{"compound": "LiAg3Ta4O12", "space_group": "Pm, #6", "system": "neutral vacancy on the oxygen sublattice (VO), O-rich regime", "method": "r2SCAN", "E_f [eV]": 4.92}